According to optB88-vdW//rev-vdW-DF2, NbF₅(g) + 13/2 SiH₃Cl(g) → NbSi₂(s) + 5/4 SiF₄(g) + 13/4 SiH₂Cl₂(g) + 13/2 H₂(g) (remark: this method missed its lab check, putting depositions too far uphill) has a reaction energy without zero-point or thermal corrections of -3.46 eV, a free energy of reaction, ΔGr, at 200 °C and a partial pressure of 1 bar for each gas of -4.98 eV, a free energy of reaction, ΔGr, at 300 °C and a partial pressure of 1 bar for each gas of -5.26 eV and a free energy of reaction, ΔGr, at 400 °C and a partial pressure of 1 bar for each gas of -5.56 eV.

According to rev-vdW-DF2, the reaction 1/2 IrSi(s) + Ir(C2H4)2Cp(g) → 1/2 Ir3Si(s) + 23/4 C(s) + 13/4 CH4(g) (remark: this method missed its lab check, putting depositions too far uphill) has a reaction energy without zero-point or thermal corrections of -5.18 eV, a free energy of reaction, ΔGr, at 200 °C and a partial pressure of 1 bar for each gas of -6.49 eV, a free energy of reaction, ΔGr, at 300 °C and a partial pressure of 1 bar for each gas of -6.73 eV and a free energy of reaction, ΔGr, at 400 °C and a partial pressure of 1 bar for each gas of -6.96 eV.

At the r2SCAN+rVV10//rev-vdW-DF2 level, the reaction Co(acac)2(g) + 2 SiH3CH3(g) → CoSi2(s) + 2 C2H4(g) + 2 C2H2(g) + 4 CO(g) + 7 H2(g) (acac: acetylacetonate) (remark: this method missed its lab check, putting depositions too far uphill) shows a reaction energy without zero-point or thermal corrections of 12.82 eV, a free energy of reaction, ΔGr, at 200 °C and a partial pressure of 1 bar for each gas of 3.44 eV, a free energy of reaction, ΔGr, at 300 °C and a partial pressure of 1 bar for each gas of 1.79 eV and a free energy of reaction, ΔGr, at 400 °C and a partial pressure of 1 bar for each gas of 0.14 eV.

According to r2SCAN+rVV10//rev-vdW-DF2, the reaction [RuF5]2(g) + 11/2 SiH3N(CH3)2(g) → Ru2Si3(s) + 5/2 SiF4(g) + 11/2 CH3NCH2(g) + 11 H2(g) (remark: this method missed its lab check, putting depositions too far uphill) has a reaction energy without zero-point or thermal corrections of -14.44 eV, a free energy of reaction, ΔGr, at 200 °C and a partial pressure of 1 bar for each gas of -22.87 eV, a free energy of reaction, ΔGr, at 300 °C and a partial pressure of 1 bar for each gas of -24.35 eV and a free energy of reaction, ΔGr, at 400 °C and a partial pressure of 1 bar for each gas of -25.85 eV.

According to r2SCAN+rVV10//rev-vdW-DF2, the reaction 19/6 NiAl(s) + NiCl2(g) → 5/6 Ni5Al3(s) + 2/3 AlCl3(s) (remark: this method missed its lab check, putting depositions too far uphill) has a reaction energy without zero-point or thermal corrections of -3.54 eV, a free energy of reaction, ΔGr, at 200 °C and a partial pressure of 1 bar for each gas of -2.46 eV, a free energy of reaction, ΔGr, at 300 °C and a partial pressure of 1 bar for each gas of -2.25 eV and a free energy of reaction, ΔGr, at 400 °C and a partial pressure of 1 bar for each gas of -2.04 eV.

According to r2SCAN+rVV10//rev-vdW-DF2, the reaction ScCp3(g) + 3 Al(C2H5)3(g) → Al3Sc(s) + 3 CpH(g) + 9 C2H4(g) + 3 H2(g) (remark: this method missed its lab check, putting depositions too far uphill) has a reaction energy without zero-point or thermal corrections of 10.57 eV, a free energy of reaction, ΔGr, at 200 °C and a partial pressure of 1 bar for each gas of 2.44 eV, a free energy of reaction, ΔGr, at 300 °C and a partial pressure of 1 bar for each gas of 0.98 eV and a free energy of reaction, ΔGr, at 400 °C and a partial pressure of 1 bar for each gas of -0.46 eV.

According to rev-vdW-DF2, the reaction 6 Pt(CH3)2(cod)(g) + 5 SiHCl3(g) → Pt6Si5(s) + 6 CH2CHCCH(g) + 12 C2H2(g) + 7 H2(g) + 12 CH3(g) + 15 HCl(g) (cod: 1,5-cyclooctadiene) (remark: this method missed its lab check, putting depositions too far uphill) has a reaction energy without zero-point or thermal corrections of 69.30 eV, a free energy of reaction, ΔGr, at 200 °C and a partial pressure of 1 bar for each gas of 32.04 eV, a free energy of reaction, ΔGr, at 300 °C and a partial pressure of 1 bar for each gas of 25.46 eV and a free energy of reaction, ΔGr, at 400 °C and a partial pressure of 1 bar for each gas of 18.86 eV.

At the rev-vdW-DF2 level, the reaction Ir(acac)(CO)2(g) + 19/4 O2(g) → Ir(s) + 3 CO2(g) + 4 CO(g) + 7/2 H2O(g) (acac: acetylacetonate) (remark: this method missed its lab check, putting depositions too far uphill) shows a reaction energy without zero-point or thermal corrections of -15.82 eV, a free energy of reaction, ΔGr, at 200 °C and a partial pressure of 1 bar for each gas of -19.28 eV, a free energy of reaction, ΔGr, at 300 °C and a partial pressure of 1 bar for each gas of -19.96 eV and a free energy of reaction, ΔGr, at 400 °C and a partial pressure of 1 bar for each gas of -20.63 eV.

At the optB88-vdW//rev-vdW-DF2 level, the reaction Co(acac)3(g) + SiCl4(g) + 7/2 H2(g) → CoSi(s) + 6 C2H4(g) + 3 CO2(g) + 4 HCl(g) (acac: acetylacetonate) (remark: this method missed its lab check, putting depositions too far uphill) shows a reaction energy without zero-point or thermal corrections of 6.30 eV, a free energy of reaction, ΔGr, at 200 °C and a partial pressure of 1 bar for each gas of 0.13 eV, a free energy of reaction, ΔGr, at 300 °C and a partial pressure of 1 bar for each gas of -1.10 eV and a free energy of reaction, ΔGr, at 400 °C and a partial pressure of 1 bar for each gas of -2.30 eV.

According to rev-vdW-DF2, the reaction 3 Ir(acac)3(g) + 10 SiH2I2(g) → Ir3Si5(s) + 5 SiI4(g) + 9/2 CH3CHCH2(g) + 9 CH2CO(g) + 9/2 C2H4(g) + 9/2 CO2(g) + 10 H2(g) (acac: acetylacetonate) (remark: this method missed its lab check, putting depositions too far uphill) has a reaction energy without zero-point or thermal corrections of 9.40 eV, a free energy of reaction, ΔGr, at 200 °C and a partial pressure of 1 bar for each gas of -9.96 eV, a free energy of reaction, ΔGr, at 300 °C and a partial pressure of 1 bar for each gas of -13.54 eV and a free energy of reaction, ΔGr, at 400 °C and a partial pressure of 1 bar for each gas of -17.11 eV.

According to r2SCAN+rVV10//rev-vdW-DF2, the reaction NiCp(NO)(g) + 2 SiH3N(CH3)2(g) → NiSi2(s) + 2 CH3NCH2(g) + 2 C2H2(g) + CO(g) + 9/2 H2(g) + 1/2 N2(g) (remark: this method missed its lab check, putting depositions too far uphill) has a reaction energy without zero-point or thermal corrections of 5.33 eV, a free energy of reaction, ΔGr, at 200 °C and a partial pressure of 1 bar for each gas of -0.02 eV, a free energy of reaction, ΔGr, at 300 °C and a partial pressure of 1 bar for each gas of -0.97 eV and a free energy of reaction, ΔGr, at 400 °C and a partial pressure of 1 bar for each gas of -1.93 eV.

At the optB88-vdW//rev-vdW-DF2 level, the reaction RhH(PF3)4(g) + 2 SiH2I2(g) → RhSi(s) + SiI4(g) + 4 PF3(g) + 5/2 H2(g) (remark: this method missed its lab check, putting depositions too far uphill) shows a reaction energy without zero-point or thermal corrections of 0.21 eV, a free energy of reaction, ΔGr, at 200 °C and a partial pressure of 1 bar for each gas of -2.95 eV, a free energy of reaction, ΔGr, at 300 °C and a partial pressure of 1 bar for each gas of -3.54 eV and a free energy of reaction, ΔGr, at 400 °C and a partial pressure of 1 bar for each gas of -4.12 eV.

At the RPBE//rev-vdW-DF2 level, the reaction MoBr4(g) + 4/3 SiH3CH3(g) → Mo(s) + 4/3 SiBr3CH3(g) + 2 H2(g) (remark: this method missed its lab check, putting depositions too far uphill) shows a reaction energy without zero-point or thermal corrections of -1.87 eV, a free energy of reaction, ΔGr, at 200 °C and a partial pressure of 1 bar for each gas of -2.20 eV, a free energy of reaction, ΔGr, at 300 °C and a partial pressure of 1 bar for each gas of -2.26 eV and a free energy of reaction, ΔGr, at 400 °C and a partial pressure of 1 bar for each gas of -2.32 eV.

According to RPBE//rev-vdW-DF2, the reaction 1/2 [RhCl(CO)2]2(g) + O2(g) → Rh(s) + 2 CO2(g) + 1/2 Cl2(g) (remark: this method missed its lab check, putting depositions too far uphill) has a reaction energy without zero-point or thermal corrections of -3.55 eV, a free energy of reaction, ΔGr, at 200 °C and a partial pressure of 1 bar for each gas of -3.97 eV, a free energy of reaction, ΔGr, at 300 °C and a partial pressure of 1 bar for each gas of -4.06 eV and a free energy of reaction, ΔGr, at 400 °C and a partial pressure of 1 bar for each gas of -4.14 eV.

According to optB88-vdW//rev-vdW-DF2, the reaction 2 Ni(EtCp)2(g) + SiCl4(g) + 4 H2(g) → Ni2Si(s) + 4 EtCpH(g) + 4 HCl(g) (EtCpH: 1-ethylcyclopentadiene) (remark: this method missed its lab check, putting depositions too far uphill) has a reaction energy without zero-point or thermal corrections of -0.11 eV, a free energy of reaction, ΔGr, at 200 °C and a partial pressure of 1 bar for each gas of -0.89 eV, a free energy of reaction, ΔGr, at 300 °C and a partial pressure of 1 bar for each gas of -1.11 eV and a free energy of reaction, ΔGr, at 400 °C and a partial pressure of 1 bar for each gas of -1.32 eV.

According to rev-vdW-DF2, the reaction IrCp(CO)2(g) + 3/2 Al(CH3)2Cl(g) → IrAl(s) + 1/2 AlCl3(g) + CpH(g) + 3/2 C2H2(g) + 2 CO(g) + 5/2 H2(g) (remark: this method missed its lab check, putting depositions too far uphill) has a reaction energy without zero-point or thermal corrections of 4.35 eV, a free energy of reaction, ΔGr, at 200 °C and a partial pressure of 1 bar for each gas of 0.89 eV, a free energy of reaction, ΔGr, at 300 °C and a partial pressure of 1 bar for each gas of 0.29 eV and a free energy of reaction, ΔGr, at 400 °C and a partial pressure of 1 bar for each gas of -0.30 eV.

At the RPBE//rev-vdW-DF2 level, the reaction 5 Al(C2H5)3(g) + 4 Ti(CH3)Cl3(g) → TiAl(s) + 4 Al(C2H5)2(CH3)(g) + 3 TiCl4(g) + 7/2 C2H4(g) + 7/2 C2H6(g) (remark: this method missed its lab check, putting depositions too far uphill) shows a reaction energy without zero-point or thermal corrections of -0.92 eV, a free energy of reaction, ΔGr, at 200 °C and a partial pressure of 1 bar for each gas of -4.03 eV, a free energy of reaction, ΔGr, at 300 °C and a partial pressure of 1 bar for each gas of -4.65 eV and a free energy of reaction, ΔGr, at 400 °C and a partial pressure of 1 bar for each gas of -5.25 eV.

At the RPBE//rev-vdW-DF2 level, the reaction Ru(EtCp)2(g) + 1/2 [Al(N(CH3)2)3]2(g) → RuAl(s) + 47/20 cyclo[C(CHCH3)CHCHCHCH](g) + 11/20 CH3NCH2(g) + 49/20 HCN(g) + 6 H2(g) (remark: this method missed its lab check, putting depositions too far uphill) shows a reaction energy without zero-point or thermal corrections of 7.60 eV, a free energy of reaction, ΔGr, at 200 °C and a partial pressure of 1 bar for each gas of -0.95 eV, a free energy of reaction, ΔGr, at 300 °C and a partial pressure of 1 bar for each gas of -2.40 eV and a free energy of reaction, ΔGr, at 400 °C and a partial pressure of 1 bar for each gas of -3.86 eV.

At the r2SCAN+rVV10//rev-vdW-DF2 level, the reaction Ru(C2H5)Cp(CO)2(g) + 2/5 chd(g) → Ru(s) + 14/15 C6H6(g) + 19/10 C2H4(g) + 2 CO(g) (chd: 1,3-cyclohexadiene) (remark: this method missed its lab check, putting depositions too far uphill) shows a reaction energy without zero-point or thermal corrections of 2.40 eV, a free energy of reaction, ΔGr, at 200 °C and a partial pressure of 1 bar for each gas of -0.25 eV, a free energy of reaction, ΔGr, at 300 °C and a partial pressure of 1 bar for each gas of -0.75 eV and a free energy of reaction, ΔGr, at 400 °C and a partial pressure of 1 bar for each gas of -1.25 eV.

According to optB88-vdW//rev-vdW-DF2, the reaction Cu(hfac)(vtms)(g) + 3 Al(CH3)3(g) → CuAl2(s) + Al(hfac)(CH3)2(g) + vtms(g) + 7/8 CH3CCH(g) + 35/8 CH4(g) (hfac: hexafluoroacetylacetonate, vtms: vinyltrimethylsilane, SiC5H12) (remark: this method missed its lab check, putting depositions too far uphill) has a reaction energy without zero-point or thermal corrections of -2.60 eV, a free energy of reaction, ΔGr, at 200 °C and a partial pressure of 1 bar for each gas of -3.98 eV, a free energy of reaction, ΔGr, at 300 °C and a partial pressure of 1 bar for each gas of -4.27 eV and a free energy of reaction, ΔGr, at 400 °C and a partial pressure of 1 bar for each gas of -4.54 eV.

At the optB88-vdW//rev-vdW-DF2 level, the reaction Mo(N(CH3)2)4(g) + 8 SiHCl3(g) → MoSi2(s) + 6 SiCl4(g) + 4 CH3NCH2(g) + 6 H2(g) (remark: this method missed its lab check, putting depositions too far uphill) shows a reaction energy without zero-point or thermal corrections of 2.41 eV, a free energy of reaction, ΔGr, at 200 °C and a partial pressure of 1 bar for each gas of -2.29 eV, a free energy of reaction, ΔGr, at 300 °C and a partial pressure of 1 bar for each gas of -3.10 eV and a free energy of reaction, ΔGr, at 400 °C and a partial pressure of 1 bar for each gas of -3.91 eV.

At the r2SCAN+rVV10//rev-vdW-DF2 level, the reaction RhCp(CO)2(g) + 2 AlH3(N(CH3)3)(g) → RhAl(s) + AlCp(g) + 2 N(CH3)3(g) + 2 CO(g) + 3 H2(g) (remark: this method missed its lab check, putting depositions too far uphill) shows a reaction energy without zero-point or thermal corrections of 0.20 eV, a free energy of reaction, ΔGr, at 200 °C and a partial pressure of 1 bar for each gas of -3.06 eV, a free energy of reaction, ΔGr, at 300 °C and a partial pressure of 1 bar for each gas of -3.68 eV and a free energy of reaction, ΔGr, at 400 °C and a partial pressure of 1 bar for each gas of -4.30 eV.

At the rev-vdW-DF2 level, the reaction 6 Al(CH3CH(CH2)CH3)3(g) + Ru(dmbd)(CO)3(g) → RuAl6(s) + dmbd(g) + 9 CH3CH(CH3)CH3(g) + 9 CH3C(CH2)CH3(g) + 3 CO(g) (dmbd: 2,3-dimethylbutadiene) (remark: this method missed its lab check, putting depositions too far uphill) shows a reaction energy without zero-point or thermal corrections of 0.50 eV, a free energy of reaction, ΔGr, at 200 °C and a partial pressure of 1 bar for each gas of -10.85 eV, a free energy of reaction, ΔGr, at 300 °C and a partial pressure of 1 bar for each gas of -13.07 eV and a free energy of reaction, ΔGr, at 400 °C and a partial pressure of 1 bar for each gas of -15.25 eV.

According to rev-vdW-DF2, the reaction Co(CH2CHCH2)(CO)3(g) → Co(s) + 1/2 C2H4(g) + C2H2(g) + 3 CO(g) + 1/2 H2(g) (remark: this method missed its lab check, putting depositions too far uphill) has a reaction energy without zero-point or thermal corrections of 4.89 eV, a free energy of reaction, ΔGr, at 200 °C and a partial pressure of 1 bar for each gas of 1.76 eV, a free energy of reaction, ΔGr, at 300 °C and a partial pressure of 1 bar for each gas of 1.19 eV and a free energy of reaction, ΔGr, at 400 °C and a partial pressure of 1 bar for each gas of 0.62 eV.

At the r2SCAN+rVV10//rev-vdW-DF2 level, the reaction Ta(N(CH3)2)5(g) + 3/2 [AlH(CH3)2]3(g) → Al3Ta(s) + 3/2 Al(CH3)3(g) + 5 CH3NCH2(g) + 5/2 H2(g) + 9/2 CH4(g) (remark: this method missed its lab check, putting depositions too far uphill) shows a reaction energy without zero-point or thermal corrections of 5.17 eV, a free energy of reaction, ΔGr, at 200 °C and a partial pressure of 1 bar for each gas of -2.72 eV, a free energy of reaction, ΔGr, at 300 °C and a partial pressure of 1 bar for each gas of -4.21 eV and a free energy of reaction, ΔGr, at 400 °C and a partial pressure of 1 bar for each gas of -5.68 eV.

According to optB88-vdW//rev-vdW-DF2, the reaction 7 AlH3(N(CH3)3)(g) + TiI4(g) → Al3Ti(s) + 4 AlH2I(g) + 7 N(CH3)3(g) + 13/2 H2(g) (remark: this method missed its lab check, putting depositions too far uphill) has a reaction energy without zero-point or thermal corrections of 3.72 eV, a free energy of reaction, ΔGr, at 200 °C and a partial pressure of 1 bar for each gas of -2.82 eV, a free energy of reaction, ΔGr, at 300 °C and a partial pressure of 1 bar for each gas of -4.06 eV and a free energy of reaction, ΔGr, at 400 °C and a partial pressure of 1 bar for each gas of -5.30 eV.

According to RPBE//rev-vdW-DF2, the reaction 4 Cu(s) + O2(g) → 2 Cu2O(s) (remark: not checked against measurements) has a reaction energy without zero-point or thermal corrections of -1.99 eV, a free energy of reaction, ΔGr, at 200 °C and a partial pressure of 1 bar for each gas of -1.24 eV, a free energy of reaction, ΔGr, at 300 °C and a partial pressure of 1 bar for each gas of -1.10 eV and a free energy of reaction, ΔGr, at 400 °C and a partial pressure of 1 bar for each gas of -0.95 eV.

At the r2SCAN+rVV10//rev-vdW-DF2 level, the reaction 5 TaN(s) + NH3(g) → Ta5N6(s) + 3/2 H2(g) (remark: not checked against measurements) shows a reaction energy without zero-point or thermal corrections of 0.12 eV, a free energy of reaction, ΔGr, at 200 °C and a partial pressure of 1 bar for each gas of -0.44 eV, a free energy of reaction, ΔGr, at 300 °C and a partial pressure of 1 bar for each gas of -0.49 eV and a free energy of reaction, ΔGr, at 400 °C and a partial pressure of 1 bar for each gas of -0.54 eV.

At the r2SCAN+rVV10//rev-vdW-DF2 level, the reaction Pt(CH3)3Cp(g) + SiH3CH3(g) → PtSi(s) + CpH(g) + 2 C2H4(g) + 3 H2(g) (remark: this method missed its lab check, putting depositions too far uphill) shows a reaction energy without zero-point or thermal corrections of -0.08 eV, a free energy of reaction, ΔGr, at 200 °C and a partial pressure of 1 bar for each gas of -2.78 eV, a free energy of reaction, ΔGr, at 300 °C and a partial pressure of 1 bar for each gas of -3.25 eV and a free energy of reaction, ΔGr, at 400 °C and a partial pressure of 1 bar for each gas of -3.72 eV.

At the RPBE//rev-vdW-DF2 level, the reaction Ni(tmeda)Cl2(g) + 2 SiH2I2(g) → NiSi(s) + tmeda(g) + SiCl2(g) + 2 H2(g) + 2 I2(g) (tmeda: tetramethylethylenediamine) (remark: this method missed its lab check, putting depositions too far uphill) shows a reaction energy without zero-point or thermal corrections of 1.90 eV, a free energy of reaction, ΔGr, at 200 °C and a partial pressure of 1 bar for each gas of -0.24 eV, a free energy of reaction, ΔGr, at 300 °C and a partial pressure of 1 bar for each gas of -0.63 eV and a free energy of reaction, ΔGr, at 400 °C and a partial pressure of 1 bar for each gas of -1.03 eV.

According to RPBE//rev-vdW-DF2, the reaction Mo(s) + MoO2I2(g) → MoI2(s) + MoO2(s) (remark: this method missed its lab check, putting depositions too far uphill) has a reaction energy without zero-point or thermal corrections of -0.73 eV, a free energy of reaction, ΔGr, at 200 °C and a partial pressure of 1 bar for each gas of 0.47 eV, a free energy of reaction, ΔGr, at 300 °C and a partial pressure of 1 bar for each gas of 0.71 eV and a free energy of reaction, ΔGr, at 400 °C and a partial pressure of 1 bar for each gas of 0.95 eV.

At the RPBE//rev-vdW-DF2 level, the reaction 4 RuAl(s) + [Al(N(CH3)2)3]2(g) → 6 AlN(s) + 4 Ru(s) + 3 C(s) + 9 CH4(g) (remark: this method missed its lab check, putting depositions too far uphill) shows a reaction energy without zero-point or thermal corrections of -12.83 eV, a free energy of reaction, ΔGr, at 200 °C and a partial pressure of 1 bar for each gas of -18.16 eV, a free energy of reaction, ΔGr, at 300 °C and a partial pressure of 1 bar for each gas of -19.10 eV and a free energy of reaction, ΔGr, at 400 °C and a partial pressure of 1 bar for each gas of -20.02 eV.